Simulation summary

When TaW3B4 (space group Cm) is calculated with DFT-PBEsol, the formation energy is -0.5 eV/atom.

When L21 Cu2InY (110) (9.2 Å film) is calculated with DFT (LDA) (remark: doubtful: the cells may differ in a second way, such as a distortion that only some of them made, so their differences needn't come from the stated change), the density of states within about 0.2 eV of the Fermi level is 0.615 states/eV per atom.

We ran DFT-HSE06 on Heusler Cu2GaSc (110) (space group Fm-3m) (6.5 Å film) and found that its density of states within about 0.2 eV of the Fermi level is 0.353 states/eV per atom.

We ran rev-vdW-DF2 on a Se_S center (site 2 of 3) in monoclinic NbS3Te3W2 (space group Cm) (1 in 9) (remark: doubtful: it includes the strain energy of another functional's geometry) and found that its substitution energy is 0.6 eV.

When monoclinic rubidium thallium cadmium selenide RbTlCdSe2 (010) (space group C2/m) (8.8 Å film) is calculated with DFT-HSE06, the electron affinity is 2.0 eV.

We ran PET-OMat-S (machine-learned potential) on VIrGa (space group P-62m) and found that its formation energy is -0.4 eV/atom.

When a N_O center (2-fold site) in orthorhombic Li2O4S (space group Cmcm) (1 in 24) is calculated with DFT (LDA) (remark: doubtful: it includes the strain energy of another functional's geometry), the substitution energy is 4.9 eV.

When an Al_In center (next to 4 Po) in triclinic AgAtIn2Po3 (space group P1) (1 in 8) is calculated with PET-MAD-S 1.6 (machine-learned potential), the substitution energy is -0.1 eV.

We ran DFT-HSE06 on a (100) film of AuIn3 intermetallic (about 10 Å thick, with Cu for the outermost In) and found that its calculated band gap is 0.0 eV.

When tetragonal As4GeMg2Si (space group I-4) is calculated with DFT-HSE06, the calculated band gap is 1.9 eV.

When the (311) surface of L12 NbRu3 (space group Pm-3m) (7.0 Å film) is calculated with DFT-r2SCAN, the surface energy is 2.9 J/m2.

We ran DFT-PBEsol on Li2Mn3Te4 (space group Cm) and found that its density of states within about 0.4 eV of the Fermi level is 0.520 states/eV per atom, its spin polarisation near the Fermi level is -22.18 % and its largest spin moment on one atom is 4.064 μB.

When tetragonal FePt8 intermetallic (space group I4/mmm) is calculated with DFT-PBEsol, the lowest optical phonon at the zone centre (negative if imaginary) is 96.34 cm⁻¹.

When a Sn_Ga center (site 4 of 6) in monoclinic As2Ga6N3Sb (space group Cm) (1 in 18) is calculated with optPBE-vdW, the density of states within about 0.4 eV of the Fermi level is 0.068 states/eV per atom.

When orthorhombic Al3As5B2 (100) (space group Imm2) (3.7 Å film) is calculated with DFT-HSE06, the calculated band gap is 2.2 eV.

We ran DFT-HSE06 on a neutral Vac_O center (site 5 of 6) in monoclinic CO8Rb3V (space group Cm) (26-atom cell) and found that its calculated widest gap near the Fermi level is 4.248 eV and its calculated gap between filled and empty levels is 4.248 eV.

We ran DFT-HSE06 on tetragonal cobalt silicide Co5Si (110) (space group P4/mmm) (3.6 Å film) (remark: doubtful: the cells may be in different spin or electronic states, so their differences needn't come from the stated change) and found that its net magnetic moment is 1.5 μB/atom.

We ran rMS-RPBEl on an As_N center (3-fold site) in monoclinic CHgN2 (space group P2_1/c) (1 in 16) (remark: doubtful: it includes the strain energy of another functional's geometry) and found that its substitution energy is -0.6 eV.

We ran DFT-r2SCAN on an O_S center in a sheet of BiFS (25% O) (remark: doubtful) and found that its electron affinity is 5.2 eV.

When orthorhombic mercury zinc telluride HgZn4Te5 (010) (space group Imm2) (10.9 Å film) is calculated with DFT-r2SCAN, the ionization energy is 5.2 eV.

When hexagonal CoNi3 intermetallic (space group P-6m2) is calculated with DFT-PBEsol, the lattice constant a is 2.450 Å, the lattice constant c is 8.001 Å, the density is 9.381 g/cm³, the mean distance to the nearest neighbour is 2.437 Å and the shortest distance between two atoms is 2.433 Å.

We ran BLYP on cubic Al3Ti (111) (6.8 Å film) and found that its work function is 4.1 eV.

We ran PET-OMat-S (machine-learned potential) on monoclinic cesium barium cadmium telluride Cs2BaCd2Te4 (010) (space group C2/m) (9.4 Å film) and found that its surface energy is 0.3 J/m2.

When monoclinic francium gold selenide FrAu3Se2 (space group C2/m) is calculated with GAM, the volume is 38 Å³/atom.